DFT results

According to ωB97X-D3(BJ), gaseous HfF4(PMe3)⁻ (doublet, anion of: tetrafluoro(trimethylphosphine)hafnium) (remark: the ion is at best metastable) has a Hirshfeld spin on the P(CH3)3 fragment of 0.29.

According to ωB97X-D3(BJ), gaseous MoCl4(PMe3)⁻ (quartet, anion of: tetrachloro(trimethylphosphine)molybdenum) has a Hirshfeld spin on the P(CH3)3 fragment of 0.12.